Relaxed structures from a DFT study of interstitial Si in Mg3CdTe4 (P-43m)

They can include metastable forms and reference structures, such as a clean host or a free molecule. Learned potentials proposed many of the starting structures, and made any amorphous part.

A periodic cell (Cd6Mg18SiTe24, charge -2), relaxed in r2SCAN+rVV10 with forces of up to 0.12 eV/Å left:
49
Lattice="6.4584 -6.4584 6.4584 6.4584 -6.4584 -6.4584 6.4584 12.9167 0" pbc="T T T"
Si 6.583 -4.485 -5.698
Te 11.061 -1.675 -4.957
Te 11.336 4.466 -4.883
Te 8.068 1.675 -4.702
Mg 11.086 7.148 -4.285
Te 8.543 -4.577 -3.817
Mg 12.705 -3.209 -3.306
Mg 6.296 -3.107 -3.161
Mg 9.689 -0.018 -3.2
Mg 12.977 3.044 -3.189
Mg 6.359 3.273 -3.091
Mg 9.832 -6.741 -2.909
Te 8.163 4.892 -1.817
Te 14.493 -1.749 -1.712
Te 11.308 1.539 -1.552
Te 11.299 7.983 -1.607
Te 11.39 -4.863 -1.481
Te 7.943 -1.438 -1.538
Te 4.563 1.781 -1.486
Te 14.586 4.574 -1.491
Mg 16.081 -3.367 -0.077
Mg 9.595 -3.199 -0.106
Mg 9.569 3.254 -0.144
Cd 6.396 6.212 -0.131
Cd 6.675 12.542 -0.083
Cd 13.035 -0.071 0.035
Cd 12.958 6.356 -0.018
Mg 9.627 9.523 -0.04
Mg 9.978 -9.822 0.082
Cd 13.045 -6.474 0.106
Cd 6.278 0.155 0.055
Mg 2.54 3.039 0.107
Te 7.998 7.918 1.532
Te 8.015 -4.773 1.58
Te 4.696 -1.67 1.561
Te 11.246 -1.671 1.586
Te 14.795 1.434 1.639
Te 8.009 1.732 1.617
Te 11.3 4.665 1.565
Te 11.192 -7.86 1.706
Mg 9.634 0.019 3.1
Mg 12.983 3.003 3.068
Mg 9.616 6.296 3.082
Mg 6.332 -3.239 3.187
Mg 9.581 -6.301 3.27
Te 14.644 4.597 4.603
Te 11.163 7.958 4.583
Te 8.002 -1.564 4.685
Te 11.267 1.549 4.73

A periodic cell (Cd6Mg18SiTe24, charge -2), relaxed in r2SCAN+rVV10 with forces of up to 0.19 eV/Å left:
49
Lattice="6.4584 -6.4584 6.4584 6.4584 -6.4584 -6.4584 6.4584 12.9167 0" pbc="T T T"
Te 8.058 -4.769 -4.901
Te 11.143 4.846 -4.89
Te 8.242 1.558 -4.833
Mg 12.79 3.212 -3.37
Mg 9.634 -6.419 -3.295
Mg 9.652 6.576 -3.294
Mg 9.683 -0.158 -3.175
Mg 6.583 3.139 -3.249
Mg 6.765 -3.388 -2.874
Te 11.405 -4.799 -1.962
Te 14.369 4.831 -1.833
Te 14.58 -1.636 -1.731
Te 4.921 1.569 -1.665
Te 11.308 1.566 -1.68
Te 8.155 4.826 -1.684
Te 17.556 1.794 -1.545
Te 11.296 7.911 -1.495
Te 8.45 -1.864 -1.373
Mg 3.209 -3.143 -0.191
Cd 6.574 -0.187 -0.156
Cd 13.092 -6.632 -0.053
Mg 16.136 -3.284 -0.094
Mg 3.312 3.164 -0.067
Mg 9.737 3.196 -0.063
Cd 6.492 6.465 -0.089
Mg 9.694 -9.254 0.047
Cd 12.937 -0.078 -0.014
Cd 19.207 0.104 0.007
Cd 12.942 6.296 0.102
Mg 10.148 -4.226 0.449
Si 10.753 -6.954 0.666
Te 4.739 -1.577 1.528
Te 8.156 1.555 1.512
Te 14.499 1.704 1.519
Te 4.857 4.847 1.527
Te 8.081 8.156 1.52
Te 11.378 -1.854 1.559
Te 11.198 4.771 1.704
Te 7.742 -4.734 1.764
Te 10.991 -8.723 2.643
Mg 9.794 -0.109 3.046
Mg 6.552 3.261 3.031
Mg 9.641 -6.313 3.078
Mg 12.943 3.251 3.241
Mg 9.669 6.581 3.202
Mg 6.237 -3.061 3.317
Te 8.253 -1.706 4.684
Te 11.28 1.581 4.724
Te 7.927 -7.922 4.85

A periodic cell (Cd6Mg18SiTe24, charge -2), relaxed in r2SCAN+rVV10 with forces of up to 0.18 eV/Å left:
49
Lattice="6.4584 -6.4584 6.4584 6.4584 -6.4584 -6.4584 6.4584 12.9167 0" pbc="T T T"
Te 11.206 -1.668 -4.807
Te 8.108 1.653 -4.748
Te 8.095 -4.885 -4.645
Te 11.43 4.627 -4.584
Mg 6.428 -3.193 -3.244
Mg 12.867 -3.246 -3.202
Mg 9.716 0.011 -3.177
Mg 9.797 6.425 -3.229
Mg 9.72 -6.465 -3.104
Mg 13.333 3.083 -3.066
Te 8.105 4.806 -1.675
Te 4.8 -4.768 -1.59
Te 14.553 -1.76 -1.557
Te 8.065 -1.577 -1.596
Te 11.397 1.601 -1.626
Te 11.282 -4.779 -1.527
Te 1.704 -1.699 -1.477
Te 4.741 1.813 -1.539
Te 8.152 -7.99 -1.38
Si 12.108 -10.714 -0.709
Cd 6.177 6.318 -0.248
Mg 9.765 3.23 -0.07
Cd 19.132 -0.109 -0.04
Cd 12.993 -0.014 0.034
Cd 6.372 0.08 -0.025
Cd 12.894 -6.462 0.1
Cd 6.456 -6.323 0.052
Mg 9.62 -3.193 0.057
Mg 16.239 -3.23 0.14
Mg 2.979 3.246 0.09
Mg 9.947 -9.682 0.162
Mg 9.735 9.626 0.234
Te 7.824 7.892 1.334
Te 11.27 -1.591 1.649
Te 8.066 1.744 1.556
Te 11.376 4.744 1.596
Te 4.919 -1.536 1.7
Te 14.638 1.599 1.66
Te 8.024 -4.702 1.755
Te 11.233 -7.834 1.905
Mg 9.392 6.13 2.91
Mg 9.68 0.15 3.139
Mg 12.878 -3.218 3.24
Mg 13.08 3.257 3.258
Mg 9.545 -6.308 3.445
Mg 6.439 -3.215 3.542
Te 10.22 8.421 3.885
Te 11.234 1.765 4.718
Te 8.195 -1.385 4.848

A periodic cell (Cd6Mg18SiTe24, charge +3, atomic moments summing to 0.5 μB), relaxed in r2SCAN+rVV10 with forces of up to 0.13 eV/Å left:
49
Lattice="6.4584 -6.4584 6.4584 6.4584 -6.4584 -6.4584 6.4584 12.9167 0" pbc="T T T"
Te 8.07 -4.782 -4.851
Te 11.207 4.824 -4.854
Te 8.078 1.61 -4.776
Te 11.29 -1.645 -4.75
Si 9.691 -9.691 -3.216
Mg 9.683 -6.284 -3.214
Mg 12.923 -3.255 -3.209
Mg 6.458 -3.205 -3.232
Mg 9.657 -0.015 -3.207
Mg 6.467 3.201 -3.19
Mg 12.711 3.217 -3.208
Mg 9.642 6.427 -3.216
Te 14.606 4.751 -1.674
Te 11.31 8.048 -1.699
Te 11.318 -4.828 -1.599
Te 8.114 -1.707 -1.611
Te 14.546 -1.685 -1.611
Te 4.789 1.626 -1.599
Te 11.266 1.564 -1.594
Te 8.141 4.772 -1.591
Cd 6.674 0.177 -0.181
Cd 6.286 6.247 -0.16
Mg 9.696 9.674 -0.176
Cd 12.961 -6.454 0.008
Mg 16.089 -3.298 0.019
Mg 9.779 -3.202 0.02
Cd 12.923 -0.054 0.009
Mg 9.672 3.132 0.029
Mg 3.262 3.265 0.027
Cd 6.323 -6.319 0.159
Mg 16.188 3.175 0.161
Cd 6.614 12.734 0.154
Te 11.325 -8.087 1.624
Te 8.19 -4.859 1.597
Te 14.542 1.583 1.636
Te 11.321 4.729 1.599
Te 4.772 -1.715 1.706
Te 11.332 -1.654 1.68
Te 8.108 1.59 1.719
Te 8.158 8.151 1.705
Mg 9.753 -6.481 3.217
Mg 6.67 -3.258 3.237
Mg 12.934 3.161 3.221
Mg 9.701 6.242 3.223
Mg 9.752 -0.038 3.258
Te 14.543 4.829 4.748
Te 11.273 8.079 4.747
Te 8.136 -1.624 4.855
Te 11.295 1.656 4.855

A periodic cell (Cd6Mg18SiTe24, charge +2), relaxed in r2SCAN+rVV10:
49
Lattice="6.4584 -6.4584 6.4584 6.4584 -6.4584 -6.4584 6.4584 12.9167 0" pbc="T T T"
Cd 6.501 -6.482 -6.419
Te 8.128 -4.822 -4.828
Te 8.148 1.585 -4.842
Te 11.304 4.776 -4.816
Mg 9.677 -0.06 -3.273
Mg 13.006 3.215 -3.262
Mg 9.68 -6.433 -3.214
Mg 6.497 -3.257 -3.247
Mg 6.551 3.153 -3.243
Mg 9.828 6.424 -3.143
Te 4.86 1.643 -1.661
Te 8.128 4.795 -1.667
Te 8.115 -8.099 -1.613
Te 4.908 -4.808 -1.579
Te 11.355 -4.757 -1.603
Te 8.148 -1.681 -1.604
Te 14.438 -1.668 -1.594
Te 1.683 -1.639 -1.57
Te 11.386 1.505 -1.62
Te 17.719 1.545 -1.594
Si 11.608 -1.587 -1.358
Mg 9.79 -9.633 -0.022
Cd 13.005 -6.508 -0.033
Mg 16.203 -3.301 0.023
Mg 3.286 -3.23 0.035
Cd 6.407 -0.067 -0.037
Mg 3.249 3.202 -0.013
Mg 9.724 3.204 -0.039
Cd 6.508 6.446 -0.034
Cd 12.912 6.401 0.034
Mg 9.529 -3.409 0.081
Cd 13.212 0.326 0.257
Te 11.388 -1.667 1.476
Te 8.183 1.516 1.51
Te 11.366 -8.063 1.632
Te 4.892 4.792 1.633
Te 8.115 8.065 1.601
Te 8.043 -4.929 1.748
Te 4.842 -1.624 1.698
Te 11.259 4.762 1.657
Te 14.778 1.807 1.846
Mg 6.555 3.055 3.021
Mg 9.711 -0.036 3.186
Mg 9.674 6.459 3.192
Mg 9.736 -6.514 3.268
Mg 6.413 -3.282 3.282
Mg 12.921 3.291 3.322
Te 8.145 -1.674 4.771
Te 11.293 1.58 4.789

A periodic cell (Cd6Mg18SiTe24, charge +2), relaxed in r2SCAN+rVV10 with forces of up to 0.15 eV/Å left:
49
Lattice="6.4584 -6.4584 6.4584 6.4584 -6.4584 -6.4584 6.4584 12.9167 0" pbc="T T T"
Cd 12.873 6.424 -6.422
Te 8.045 -4.846 -4.8
Te 11.294 -1.626 -4.794
Te 8.128 1.612 -4.817
Te 11.265 4.818 -4.771
Mg 9.635 -6.453 -3.206
Mg 6.44 -3.263 -3.196
Mg 12.901 -3.215 -3.2
Mg 9.716 -0.001 -3.205
Mg 6.583 3.219 -3.195
Mg 12.897 3.225 -3.196
Mg 9.692 6.458 -3.19
Te 8.074 -1.624 -1.66
Te 4.798 -4.796 -1.59
Te 11.28 -4.847 -1.646
Te 14.557 -1.676 -1.61
Te 4.813 1.624 -1.589
Te 11.25 1.639 -1.594
Te 17.713 1.606 -1.589
Te 8.1 4.839 -1.587
Te 14.57 4.798 -1.609
Te 8.05 11.256 -1.584
Mg 9.684 -3.219 -0.102
Cd 13.036 0.103 -0.085
Cd 12.803 6.338 -0.093
Mg 16.173 -3.218 0.029
Mg 16.124 3.196 0.033
Mg 9.698 3.258 0.033
Cd 6.474 6.464 0.039
Mg 9.625 9.659 0.044
Cd 12.807 -6.378 0.13
Cd 6.552 -0.109 0.134
Mg 3.202 3.235 0.157
Te 8.081 -4.831 1.641
Te 4.755 -1.621 1.646
Te 11.298 -1.632 1.642
Te 11.272 -8.133 1.665
Te 14.547 1.633 1.692
Te 8.076 1.672 1.655
Te 11.274 4.827 1.686
Te 8.069 8.083 1.693
Mg 6.308 -3.242 3.249
Mg 9.657 -6.591 3.271
Si 9.687 -3.242 3.26
Mg 9.695 0.12 3.251
Mg 12.899 3.219 3.255
Mg 9.663 6.454 3.258
Te 8.07 -1.625 4.855
Te 11.296 1.633 4.873

A periodic cell (Cd6Mg18SiTe24, charge +1, atomic moments summing to 0.4 μB), relaxed in r2SCAN+rVV10 with forces of up to 0.13 eV/Å left:
49
Lattice="6.4584 -6.4584 6.4584 6.4584 -6.4584 -6.4584 6.4584 12.9167 0" pbc="T T T"
Te 8.122 -4.834 -4.861
Te 11.369 4.74 -4.932
Te 11.257 -1.607 -4.765
Mg 9.667 -6.497 -3.26
Mg 9.716 6.278 -3.309
Mg 6.423 -3.412 -3.212
Mg 12.866 -3.25 -3.199
Mg 9.641 0.043 -3.233
Mg 12.938 3.179 -3.246
Si 4.561 -1.58 -1.923
Te 7.945 -1.585 -1.711
Te 11.307 7.826 -1.651
Te 11.189 -4.837 -1.625
Te 14.534 -1.674 -1.638
Te 11.266 1.638 -1.646
Te 4.797 1.896 -1.616
Te 14.621 4.725 -1.648
Te 8.109 4.789 -1.622
Mg 16.152 -3.277 -0.058
Mg 9.583 -3.169 -0.08
Mg 9.708 9.458 -0.055
Cd 12.873 -6.375 0.037
Cd 0.062 -0.004 -0.035
Cd 12.878 -0.034 -0.048
Cd 6.402 0.148 -0.032
Mg 16.131 3.1 0.014
Mg 9.685 3.196 0.018
Mg 3.15 3.387 0.038
Cd 12.947 6.246 0.02
Cd 6.454 6.401 0.004
Te 7.954 -4.753 1.518
Te 4.737 -1.628 1.479
Te 14.521 -4.774 1.636
Te 11.19 -1.62 1.573
Te 14.572 1.504 1.628
Te 8.101 8.013 1.644
Te 11.198 -8.092 1.719
Te 8.058 1.647 1.659
Te 11.294 4.727 1.7
Mg 9.637 -6.094 3.175
Mg 6.364 -3.17 3.164
Mg 12.91 -3.105 3.161
Mg 9.633 -0.02 3.235
Mg 12.948 3.089 3.196
Mg 9.697 6.4 3.25
Te 8.19 -8.129 4.72
Te 4.861 -4.851 4.795
Te 7.957 -1.598 4.823
Te 11.29 1.564 4.812

A periodic cell (Cd6Mg18SiTe24, charge +1, atomic moments summing to 0.5 μB), relaxed in r2SCAN+rVV10 with forces of up to 0.16 eV/Å left:
49
Lattice="6.4584 -6.4584 6.4584 6.4584 -6.4584 -6.4584 6.4584 12.9167 0" pbc="T T T"
Te 8.043 -4.883 -4.82
Te 11.303 4.717 -4.849
Te 10.907 -1.703 -4.734
Mg 6.488 -3.206 -3.25
Mg 12.944 3.136 -3.258
Mg 9.846 6.457 -3.25
Mg 9.694 -6.453 -3.234
Mg 6.387 3.265 -3.17
Mg 9.5 0.075 -3.145
Te 11.28 -4.783 -1.671
Te 14.542 -1.597 -1.713
Te 11.322 1.567 -1.671
Te 14.612 4.723 -1.706
Te 4.943 -4.865 -1.64
Te 1.703 -1.665 -1.611
Te 8.033 -1.633 -1.56
Te 4.781 1.657 -1.612
Te 8.172 4.875 -1.591
Cd 6.628 -6.489 -0.053
Mg 3.361 -3.251 -0.07
Mg 3.046 3.174 -0.074
Mg 9.745 -9.728 -0.014
Cd 12.867 -6.416 -0.003
Mg 9.72 -3.205 0.006
Mg 16.057 -3.199 -0.026
Cd 6.389 0.009 0.017
Cd 12.958 -0.017 0.006
Mg 9.873 3.2 0.002
Cd 5.851 6.498 0.022
Cd 6.466 12.84 0
Si 7.972 5.254 1.096
Te 8.068 1.712 1.545
Te 8.163 7.991 1.516
Te 11.289 -8.095 1.624
Te 8.148 -4.822 1.629
Te 14.473 -4.743 1.648
Te 14.646 1.558 1.626
Te 11.492 4.792 1.619
Te 4.814 -1.653 1.655
Te 11.288 -1.585 1.651
Mg 9.6 0.031 3.146
Mg 6.402 3.296 3.147
Mg 9.709 -6.47 3.224
Mg 6.482 -3.243 3.202
Mg 13.081 3.182 3.225
Mg 9.852 6.399 3.214
Te 11.176 1.739 4.697
Te 4.893 -4.857 4.822
Te 8.039 -1.568 4.784

A periodic cell (Cd6Mg18SiTe24), relaxed in r2SCAN+rVV10:
49
Lattice="6.4584 -6.4584 6.4584 6.4584 -6.4584 -6.4584 6.4584 12.9167 0" pbc="T T T"
Te 11.205 -1.557 -4.886
Te 11.439 4.866 -4.825
Te 8.268 -5.137 -4.728
Te 8.307 2.302 -4.522
Mg 9.553 0.083 -3.352
Mg 6.603 -3.442 -3.29
Mg 12.839 -3.141 -3.307
Mg 12.924 3.182 -3.193
Mg 9.744 6.371 -3.2
Mg 9.867 -6.693 -3.105
Mg 6.318 3.452 -3.021
Te 1.773 -1.747 -1.764
Te 11.269 -4.734 -1.658
Te 8.04 -1.611 -1.718
Te 14.486 -1.599 -1.685
Te 4.78 1.62 -1.606
Te 11.242 1.588 -1.648
Te 14.633 4.654 -1.576
Te 11.387 7.976 -1.621
Te 8.08 4.937 -1.483
Mg 3.314 -3.31 -0.058
Mg 16.241 -3.004 -0.065
Cd 0.224 -0.138 -0.053
Mg 16.152 2.916 -0.059
Mg 9.628 -3.16 -0.046
Cd 6.441 -0.017 -0.023
Cd 12.834 -0.032 0.014
Mg 9.659 3.186 -0.008
Cd 12.98 6.311 -0.002
Mg 3.08 3.171 0.11
Cd 6.443 6.579 0.083
Cd 13.114 -5.603 0.203
Si 13.844 -7.91 0.838
Te 8.21 -4.957 1.547
Te 11.299 -8.437 1.574
Te 4.912 -1.761 1.602
Te 8.016 1.65 1.638
Te 11.303 4.728 1.624
Te 11.151 -1.59 1.678
Te 14.541 1.483 1.67
Te 8.154 8.137 1.661
Mg 9.858 -6.543 3.135
Mg 6.459 -3.492 3.108
Mg 12.93 3.141 3.212
Mg 9.697 6.386 3.168
Mg 9.563 0.043 3.285
Te 8.013 -1.849 4.698
Te 11.222 1.653 4.847
Te 11.381 7.876 4.801

A periodic cell (Cd6Mg18SiTe24), relaxed in r2SCAN+rVV10:
49
Lattice="6.4584 -6.4584 6.4584 6.4584 -6.4584 -6.4584 6.4584 12.9167 0" pbc="T T T"
Te 8.216 -5.077 -4.761
Te 8.093 1.84 -4.768
Te 11.354 4.805 -4.807
Mg 9.59 -0.024 -3.288
Mg 9.712 6.422 -3.251
Mg 6.622 -3.471 -3.171
Mg 12.919 3.173 -3.2
Mg 9.896 -6.616 -2.999
Te 10.939 -4.235 -1.936
Te 1.744 -1.723 -1.721
Te 7.941 -1.546 -1.652
Te 4.791 1.63 -1.697
Te 11.205 1.589 -1.675
Te 14.49 -1.601 -1.613
Te 14.567 4.707 -1.573
Te 8.098 4.857 -1.602
Te 11.312 7.999 -1.607
Si 12.012 -7.807 -0.855
Cd 12.702 -5.52 -0.139
Mg 16.232 3.048 -0.074
Cd 6.466 6.586 -0.088
Mg 3.289 -3.27 -0.003
Mg 16.166 -3.127 0.001
Cd 0.135 -0.137 -0.026
Cd 6.352 0.048 0.013
Cd 12.809 0.001 0.018
Mg 9.64 3.168 -0.005
Cd 12.927 6.358 0.017
Mg 9.495 -3.05 0.073
Mg 3.257 3.067 0.111
Te 4.768 4.968 1.468
Te 8.115 -4.907 1.613
Te 14.544 1.55 1.607
Te 11.261 4.733 1.611
Te 8.114 8.093 1.633
Te 11.374 -8.422 1.682
Te 4.886 -1.71 1.655
Te 11.156 -1.558 1.721
Te 7.998 1.647 1.673
Mg 9.786 -6.545 3.118
Mg 6.435 3.466 3.078
Mg 12.947 3.186 3.18
Mg 9.656 6.362 3.178
Mg 6.416 -3.378 3.29
Mg 12.858 -3.106 3.286
Mg 9.54 0.033 3.342
Te 11.221 1.709 4.79
Te 11.322 7.826 4.808
Te 8.099 -1.864 4.893

A periodic cell (Cd6Mg18SiTe24, charge -1, atomic moments summing to 0.4 μB), relaxed in r2SCAN+rVV10 with forces of up to 0.13 eV/Å left:
49
Lattice="6.4584 -6.4584 6.4584 6.4584 -6.4584 -6.4584 6.4584 12.9167 0" pbc="T T T"
Cd 12.89 6.33 -6.423
Te 8.095 1.532 -4.861
Te 8.078 -4.959 -4.833
Te 11.29 4.672 -4.809
Mg 9.649 -6.629 -3.252
Mg 6.506 -3.266 -3.304
Mg 9.789 -0.022 -3.272
Mg 9.689 6.399 -3.333
Mg 12.764 -3.234 -3.18
Mg 12.829 3.042 -3.081
Te 8.113 4.7 -1.801
Te 11.337 8.014 -1.765
Te 8.102 -1.626 -1.711
Te 4.803 1.608 -1.712
Te 11.187 -4.923 -1.622
Te 14.506 -1.738 -1.572
Te 17.725 1.533 -1.549
Te 14.447 4.806 -1.533
Te 11.075 1.618 -1.412
Mg 3.543 -2.956 -0.371
Cd 6.65 0.186 -0.102
Mg 3.112 3.098 -0.07
Cd 6.591 6.264 -0.071
Cd 12.902 -6.522 -0.039
Mg 16.173 -3.356 -0.027
Mg 9.63 -3.24 -0.047
Cd 12.876 -0.038 -0.019
Mg 16.111 3.185 -0.002
Mg 9.579 3.326 0.115
Cd 12.872 6.47 0.068
Te 5.024 -1.428 1.498
Te 11.266 -8.137 1.619
Te 8.032 -4.768 1.633
Te 11.22 -1.677 1.608
Te 14.501 1.602 1.626
Te 4.675 4.64 1.552
Te 11.181 4.914 1.707
Te 8.071 1.718 1.755
Te 8.919 8.997 1.878
Si 7.043 7.284 2.155
Mg 9.652 -6.448 3.133
Mg 12.881 -3.307 3.11
Mg 6.289 -3.262 3.197
Mg 9.65 -0.04 3.228
Mg 12.815 3.192 3.187
Mg 9.475 6.524 3.245
Te 14.501 4.841 4.686
Te 8.018 -1.714 4.766
Te 11.305 1.52 4.796

A periodic cell (Cd6Mg18SiTe24, charge -2), relaxed in r2SCAN+rVV10 with forces of up to 0.17 eV/Å left:
49
Lattice="6.4584 -6.4584 6.4584 6.4584 -6.4584 -6.4584 6.4584 12.9167 0" pbc="T T T"
Te 8.071 -4.741 -4.943
Te 11.367 4.762 -4.917
Mg 9.793 -6.323 -3.421
Mg 6.397 -3.123 -3.399
Mg 9.755 -0.081 -3.4
Mg 12.994 3.226 -3.27
Mg 6.619 3.233 -3.231
Mg 9.904 6.263 -3.111
Te 8.174 -7.917 -1.958
Te 8.119 -1.632 -1.771
Te 11.344 1.487 -1.815
Te 11.33 -4.734 -1.717
Te 4.8 -4.637 -1.742
Te 4.901 1.662 -1.688
Te 14.426 -1.584 -1.477
Te 8.303 4.663 -1.527
Te 11.107 -10.89 -1.375
Mg 16.255 -3.245 -0.164
Cd 6.381 -6.249 -0.055
Mg 9.717 -3.154 -0.052
Cd 6.592 0.041 -0.072
Cd 19.22 0.142 -0.133
Mg 3.253 3.248 -0.108
Cd 12.832 -6.417 -0.017
Mg 3.207 -3.11 -0.045
Cd 6.617 6.327 0.012
Cd 12.813 0.065 0.132
Mg 10.199 3.284 0.058
Mg 15.215 3.703 0.438
Si 12.49 4.341 0.695
Te 14.615 -4.831 1.533
Te 4.912 -1.564 1.523
Te 8.267 1.615 1.529
Te 11.105 -7.986 1.577
Te 8.078 -4.616 1.629
Te 4.917 4.696 1.569
Te 8.177 8.104 1.58
Te 11.282 -1.682 1.722
Te 14.703 1.315 1.789
Te 10.706 4.575 2.648
Mg 13.115 3.217 3.092
Mg 9.623 -6.318 3.2
Mg 6.661 3.221 3.171
Mg 6.359 -3.182 3.29
Mg 9.743 0.034 3.279
Mg 9.57 6.802 3.591
Te 8.066 -7.962 4.816
Te 8.066 -1.567 4.823
Te 11.498 1.504 4.862

A periodic cell (Cd6Mg18SiTe24, charge -2), relaxed in r2SCAN+rVV10 with forces of up to 0.14 eV/Å left:
49
Lattice="6.4584 -6.4584 6.4584 6.4584 -6.4584 -6.4584 6.4584 12.9167 0" pbc="T T T"
Te 8.101 -4.802 -4.79
Te 11.316 -1.596 -4.812
Te 11.05 5.11 -4.619
Mg 9.724 -6.466 -3.303
Mg 9.647 0.038 -3.295
Mg 12.837 3.421 -3.314
Mg 6.525 -3.205 -3.201
Mg 9.475 7.184 -3.059
Te 14.588 -1.723 -1.803
Te 11.198 1.731 -1.759
Te 8.15 -8.096 -1.66
Te 8.129 5.078 -1.703
Te 11.32 -4.84 -1.647
Te 8.177 -1.614 -1.617
Te 5.078 1.787 -1.637
Te 17.696 1.645 -1.547
Te 5.044 -4.722 -1.4
Si 2.234 -0.946 -0.823
Cd 12.707 -0.226 -0.389
Mg 9.634 3.364 -0.11
Cd 12.967 -6.494 -0.027
Mg 9.68 -3.314 0.014
Cd 6.477 -0.032 0.009
Cd 6.447 6.55 0.001
Cd 6.619 -6.489 0.054
Mg 16.178 -3.044 0.083
Mg 3.329 3.13 0.06
Mg 16.099 3.258 0.113
Mg 3.335 -3.007 0.165
Te 14.317 1.383 1.177
Te 14.558 -4.753 1.572
Te 11.244 -1.633 1.584
Te 8.179 1.653 1.562
Te 11.177 4.938 1.565
Te 8.042 8.218 1.633
Te 11.367 -8.032 1.651
Te 8.231 -4.914 1.75
Te 5.127 -1.641 1.881
Mg 12.561 2.903 2.796
Mg 6.463 3.153 3.14
Mg 13.04 -3.058 3.182
Mg 9.667 -0.008 3.235
Mg 9.64 6.606 3.225
Mg 6.612 -3.377 3.411
Mg 9.759 -6.498 3.51
Te 14.879 3.609 3.821
Te 8.228 -1.68 4.901
Te 11.164 1.671 4.867
Cd 12.863 6.157 6.357

A periodic cell (Cd6Mg18SiTe24, charge +2), relaxed in r2SCAN+rVV10:
49
Lattice="6.4584 -6.4584 6.4584 6.4584 -6.4584 -6.4584 6.4584 12.9167 0" pbc="T T T"
Te 7.968 -4.929 -4.883
Te 11.398 4.959 -4.889
Si 11.584 7.778 -4.885
Te 11.229 -1.685 -4.824
Mg 9.721 -6.537 -3.251
Mg 9.713 0.05 -3.279
Mg 13.019 3.216 -3.26
Mg 6.61 -3.053 -3.141
Mg 9.511 6.297 -3.127
Te 4.94 -4.939 -1.837
Te 8.152 -8.139 -1.651
Te 11.241 -4.836 -1.673
Te 14.533 -1.642 -1.704
Te 11.31 1.694 -1.699
Te 11.347 -11.344 -1.555
Te 8.21 -1.55 -1.569
Te 4.798 1.59 -1.611
Te 8.015 4.711 -1.536
Cd 12.979 -6.393 -0.085
Mg 16.111 -3.177 -0.059
Cd 12.879 -0.031 -0.103
Mg 3.194 3.246 -0.061
Mg 9.798 9.561 -0.068
Mg 9.688 -9.667 0.031
Cd 6.526 -6.521 -0.028
Mg 9.732 -3.234 0.034
Cd 6.47 0.001 0.031
Mg 9.717 3.182 0.034
Cd 6.416 6.428 0.044
Te 11.406 -8.128 1.572
Te 8.084 -4.841 1.607
Te 14.563 -4.77 1.611
Te 4.827 -1.707 1.589
Te 11.316 -1.611 1.632
Te 14.619 1.517 1.574
Te 11.316 4.831 1.611
Te 8.148 8.07 1.584
Te 8.109 1.612 1.652
Mg 9.789 -6.438 3.108
Mg 12.894 3.109 3.117
Mg 12.873 -3.263 3.228
Mg 6.491 -3.23 3.229
Mg 9.731 0.016 3.233
Mg 6.443 3.193 3.194
Mg 9.698 6.428 3.221
Te 14.793 4.576 4.544
Te 8.104 -1.622 4.779
Te 11.307 1.659 4.861
Cd 6.75 -6.728 6.028

A periodic cell (Cd6Mg18SiTe24), relaxed in r2SCAN+rVV10 with forces of up to 0.11 eV/Å left:
49
Lattice="6.4584 -6.4584 6.4584 6.4584 -6.4584 -6.4584 6.4584 12.9167 0" pbc="T T T"
Si 5.63 -5.616 -5.217
Te 11.222 -1.719 -4.83
Te 8.175 1.699 -4.823
Te 8.154 -4.901 -4.516
Te 11.375 4.778 -4.527
Mg 9.683 -0.028 -3.245
Mg 6.392 -3.277 -3.124
Mg 9.736 6.507 -3.108
Mg 9.777 -6.6 -3.019
Mg 13.076 3.146 -3.038
Te 14.607 -1.65 -1.655
Te 4.784 1.681 -1.691
Te 11.352 -4.815 -1.595
Te 8.078 -1.612 -1.631
Te 11.283 1.572 -1.63
Te 8.074 4.827 -1.61
Te 8.227 -8.226 -1.419
Te 4.818 -4.818 -1.449
Cd 6.468 0.104 -0.087
Cd 6.316 6.391 -0.065
Cd 6.517 -6.518 0.034
Cd 13.039 -6.423 -0.004
Mg 9.711 -3.199 -0.04
Mg 16.251 -3.125 0.047
Cd 12.921 -0.068 -0.029
Mg 3.138 3.113 0.043
Mg 9.683 3.195 -0.039
Mg 9.964 -9.943 0.1
Mg 9.64 9.719 0.103
Te 4.82 -1.491 1.548
Te 7.931 8.069 1.532
Te 11.432 -8.107 1.59
Te 8.162 -4.824 1.587
Te 11.283 -1.64 1.638
Te 14.602 1.498 1.601
Te 8.097 1.641 1.627
Te 11.296 4.746 1.597
Mg 6.538 -3.089 3.007
Mg 9.559 6.386 2.998
Mg 9.805 -6.469 3.095
Mg 12.933 3.095 3.11
Mg 12.941 -3.206 3.216
Mg 9.677 -0.007 3.217
Mg 6.479 3.223 3.224
Te 4.569 -4.562 4.209
Te 8.248 -8.249 4.552
Te 8.12 -1.681 4.817
Te 11.236 1.669 4.796
Cd 6.415 -6.403 5.474
